Q: What does PW6B95-D3(BJ)//ωB97X-D3(BJ) give for the gas-phase reaction Hf(CH3)2Cp2 + B(OH)(OSiH3)2 → Hf(OB(OSiH3)2)(CH3)2Cp + CpH (second reactant: a molecular model of boron's hydroxyl; surface modeled: silica) (remark: not checked against measurements; part of the path wasn't followed, so the barrier may be higher)?
A: The enthalpy of activation at 298 K (singlet pathway, from separated reactants) is 86.8 kJ mol⁻¹.

Task: estimate the CCSD(T)//ωB97X-D3(BJ) result for the addition WOF4(g) + HI(g) → W(OH)F4I(g) (remark: not checked against measurements; its basis overbinds saddles with such heavy atoms, so the barrier is probably too low).
Answer: enthalpy of activation at 298 K (singlet pathway, from separated reactants) 99.4 kJ mol⁻¹

Task: estimate the optB88-vdW//PBE0-D3(BJ) result for the gas-phase reaction Al(CH3CH(CH2)CH3)2I → Al(CH3CH(CH2)CH3)(CH3)I + CH3CHCH2 (remark: the same calculation in ωB97M-V missed its lab check on main-group barriers).
Answer: Eyring activation enthalpy at 298 K (single step) 128.8 kJ mol⁻¹

Task: estimate the ωB97M-V//PBE0-D3(BJ) result for the gas-phase reaction Ru(dmpd)2 → Ru(CH3C(CH2)CHC(CH2)CH2) + Hdmpd (Hdmpd: 2,4-dimethyl-1,3-pentadiene, dmpd: 2,4-dimethylpentadienyl) (remark: this method missed its lab check on main-group barriers; the saddle lies below the separated products).
Answer: Eyring activation enthalpy at 298 K (single step) 270.1 kJ mol⁻¹

Q: What does ωB97M-V//PBE0-D3(BJ) give for the gas-phase reaction Ga(iPr-amd)3 + H2O → Ga(OH)(iPr-amd)2 + HiPr-amd (iPr-amd: N,N'-diisopropylacetamidinato) (remark: not checked against measurements; the barrier from the reactants' complex may be much higher)?
A: The apparent enthalpy barrier of the single step at 298 K, relative to infinitely separated reactants is 28.0 kJ mol⁻¹, the ΔG‡ (298 K, 1 bar), one step, relative to separated reactants is 78 kJ mol⁻¹, the ΔG‡ (500 K, 1 bar), one step, relative to separated reactants is 112 kJ mol⁻¹ and the ΔG‡ (700 K, 1 bar), one step, relative to separated reactants is 146 kJ mol⁻¹.

Task: estimate the ωB97M-V//ωB97X-D3(BJ) result for the gas-phase abstraction CuCl + H → Cu + HCl (remark: this method missed its lab check on activation energies).
Answer: enthalpy of the doublet transition state relative to the separated reactants at 298 K -31.1 kJ mol⁻¹

Q: What does CCSD(T)//ωB97X-D3(BJ) give for the gas-phase addition VOCl3 + H2O → V(OH)2Cl3 (remark: not checked against measurements; its basis overbinds saddles with such heavy atoms, so the barrier is probably too low)?
A: The enthalpy of activation at 298 K (singlet pathway, from separated reactants) is 143.8 kJ mol⁻¹.

Q: What does PW6B95-D3(BJ)//ωB97X-D3(BJ) give for the gas-phase abstraction SiH3N(CH3)2 + CH3 → SiH2N(CH3)2 + CH4 (remark: the same calculation in ωB97M-V missed its lab check on activation energies)?
A: The enthalpy of the doublet transition state relative to the separated reactants at 298 K is 19.0 kJ mol⁻¹.

Q: What does PW6B95-D3(BJ)//ωB97X-D3(BJ) give for the homogeneous gas reaction in which SiHCl3 and AlH3 swap ligands to yield SiH2Cl2 and AlH2Cl (remark: not checked against measurements)?
A: The enthalpy of activation at 298 K (singlet pathway, from separated reactants) is -5.6 kJ mol⁻¹.

Task: estimate the ωB97M-V//PBE0-D3(BJ) result for the gas-phase reaction IrHCl2 → IrCl + HCl (remark: not checked against measurements; the saddle lies below the separated products).
Answer: one-step enthalpy of the transition state relative to the reactants at 298 K 127.1 kJ mol⁻¹, one-step free-energy barrier, ΔG‡, at T = 298 K and p = 1 bar 125 kJ mol⁻¹, one-step free-energy barrier, ΔG‡, at T = 500 K and p = 1 bar 124 kJ mol⁻¹ and one-step free-energy barrier, ΔG‡, at T = 700 K and p = 1 bar 124 kJ mol⁻¹

Q: What does PBE0-D3(BJ) give for the gas-phase reaction Hf(MeCp)2Me(OMe) + NH3 → Hf(MeCp)2(NH2)(OMe) + CH4 (remark: not checked against measurements; the barrier from the reactants' complex may be much higher)?
A: The apparent enthalpy barrier of the single step at 298 K, relative to infinitely separated reactants is 92.4 kJ mol⁻¹ and the ΔS_act at 298 K, 1 bar (one step, reactants at infinite separation) is -167 J/(mol K).

Task: estimate the CCSD(T)//PBE0-D3(BJ) result for the gas-phase reaction TeCl2 + NH3 → TeCl(NH2) + HCl (remark: not checked against measurements; the saddle lies below the separated products; the barrier from the reactants' complex may be much higher).
Answer: apparent enthalpy barrier of the single step at 298 K, relative to infinitely separated reactants 17.7 kJ mol⁻¹